Computed values

Compound, Symmetry, Case, Functional, Result
HfZrSe4, P2_1/m, "sheet, thickness 1 layer", PBE+D3(BJ), calculated band gap 0.41 eV
Cd4S3Se, Cm, "(010) facet, 8.5 Å thin film", PBE0@PBE, electron affinity 3.76 eV